Simulation summary

- gas-phase protolysis ScCp2Cl + CH3OH → Sc(CH3O)Cp2 + HCl: collision-limit rate theory on ωB97M-V//ωB97X-D3(BJ) (remark: this method missed its lab check on rates; no saddle was found, and the real rate may be far lower) common logarithm of an upper bound on the second-order rate coefficient in cm³ molecule⁻¹ s⁻¹ at 100 °C in the infinite-pressure limit -17.9, common logarithm of an upper bound on the second-order rate coefficient in cm³ molecule⁻¹ s⁻¹ at 200 °C in the infinite-pressure limit -16.3, common logarithm of an upper bound on the second-order rate coefficient in cm³ molecule⁻¹ s⁻¹ at 300 °C in the infinite-pressure limit -15.3, common logarithm of an upper bound on the second-order rate coefficient in cm³ molecule⁻¹ s⁻¹ at 400 °C in the infinite-pressure limit -14.6
- aqueous SiH(GeH<sub>3</sub>)<sub>2</sub>-GeH<sub>3</sub> + HF + H<sub>3</sub>O⁺ reaction (Si–Ge cleavage, SiGe cluster model), with 3 extra waters treated explicitly, 1 mol L⁻¹ preassembled etchant, direct pathway involving no adduct: ωB97M-V/C-PCM//B3LYP-D4 (remark: this method missed its lab check; a lower path may exist; ωB97M-V's barriers for Ge and SiGe are far above those from measured etch rates) Gibbs energy of activation at 25 °C taken as the largest increase from the reactants or any preceding minimum 167.8 kJ/mol, log₁₀(k<sub>TST</sub>/s⁻¹) per bond (25 °C, [preassociated etchant] = 1 M) -16.6
- bare monoclinic HfO2(001), F atom (bonded to B) of intact adsorbed BF3, coverage 0.95 per nm²: r2SCAN ΔSCF on r2SCAN+rVV10 geometries (remark: not checked against measurements; the surface is metastable, as it has a lower form; partly dissociated, with a bond stretched by over 18%; at best metastable, as a reacted form is lower; a bond of the surface opens) F 1s XPS chemical shift referenced to the F atom bonded to B in the free BF<sub>3</sub> molecule -2.76 eV, initial-state component of the F 1s binding energy shift with respect to F bound to B in gaseous BF<sub>3</sub> -1.26 eV, final-state relaxation contribution to the F 1s chemical shift from fluorine bonded to boron in the free BF<sub>3</sub> molecule -1.50 eV
- GaAs, gallium-site sodium (Na<sub>Ga</sub>), overall spin moment 1 μB when the defect charge is -1, 0 μB when it is -2: HSE06 (remark: from an extrapolated curve; such values missed their lab check) relaxation energy in charge state -1, from the equilibrium geometry of charge state -2 0.25 eV, Huang–Rhys factor in charge state -1, starting from the geometry of charge state -2 24
- Ru/Pt(111) (single adatom, 1.5% biaxial compression): RPBE (remark: not checked against measurements) E<sub>d</sub> (hopping, easiest direction) 0.200 eV
- the reaction HCOOH* → HCOO* + H* on Ru(0001) precovered with 9.8 O per nm², 1.02 nm² cell: optB88-vdW//rev-vdW-DF2 (remark: not checked against measurements) reaction energy for separately adsorbed reactants and products -0.31 eV
- reaction of Ti(CH<sub>3</sub>)Cl<sub>3</sub> with HCOOH to form Ti(HCOO)(CH<sub>3</sub>)Cl<sub>2</sub> and HCl in the gas phase: CCSD(T)//ωB97X-D3(BJ) (remark: the same calculation in ωB97M-V missed its lab check on transition metals' reaction enthalpies) Δ<sub>r</sub>H(298 K) 10.8 kJ/mol
- α-cristobalite SiO<sub>2</sub>(101) slab with 4.9 single Si–OH groups per square nanometer of surface, reaction O-InMe2* + glycol → O-InMe(OCH2CH2OH)* + CH4 (co-reactant's ligand exchange; following O-H* + InMe3 → O-InMe2* + CH4; the grafted In is bonded to one O and one OH of the surface), slab area 1.63 nm² per cell: HSE06-D3(BJ)//r2SCAN+rVV10 (remark: not checked against measurements; includes a rearrangement of the surface) E<sub>ads</sub> before reaction (negative = bound) -1.14 eV
- NbI<sub>5</sub>(ads) → NbI<sub>4</sub>(ads) + I(ads) on NbSi<sub>2</sub>(10-12) (Si termination, H precoverage 9.8 nm⁻²), cell cross-section 1.53 nm^2: optB88-vdW//rev-vdW-DF2 (remark: the same calculation in rev-vdW-DF2 missed its lab check on clean surfaces' barriers; the surface itself rearranges; the layer rearranges into a higher form than its reference, and a lower one may exist; any barrier to entering the layer is left out) E<sub>TS</sub> − E(gas-phase reactant) -2.11 eV
- I:CdS in the wurtzite (P6₃mc) phase at [I] = 1.2×10²¹ cm⁻³ (6.25% of the S sites), periodically arranged neutral impurities, cell dimensions from r2SCAN+rVV10 for the undoped crystal, no spin-orbit interaction: r2SCAN (remark: the same calculation in HSE06 missed its lab check) Fermi energy referenced to the VBM 2.941 eV, upward shift of the absorption onset energy 1.511 eV, optical effective mass of electrons m*<sub>opt</sub> 0.517 m0, plasma energy E<sub>p</sub> without background dielectric screening 1.82 eV
- the reaction CH2CHCHC* → CHCHCHC* + H* on Al-terminated Ni2Al3(10-11): harmonic transition-state theory on r2SCAN+rVV10//rev-vdW-DF2 (remark: the same calculation in rev-vdW-DF2 missed its lab check on barriers) log10 of the forward rate coefficient in s⁻¹ at 200 °C 4.0, log10 of the forward rate coefficient in s⁻¹ at 300 °C 5.6, log10 of the forward rate coefficient in s⁻¹ at 400 °C 6.6, log10 of the reverse reaction rate per site in s⁻¹ at unit coverages and 300 °C 4.9
- amorphous In-Ga-Zn-O (In:Ga:Zn = 1:1:4), Zn atom (bonded to 4 O; 2.97 Å from the defect) at an O vacancy holding two H (charge 0; as two H on metals; the missing O was bonded to 2 In and 2 Zn; nearest metals In at 2.0 Å, Zn at 2.1 Å, Zn at 2.2 Å, In at 2.9 Å and Ga at 3.1 Å): HSE06 on r2SCAN geometries (remark: such values missed their lab check; a learned potential made the glass) electric quadrupole interaction constant C_Q(⁶⁷Zn) 19.5 MHz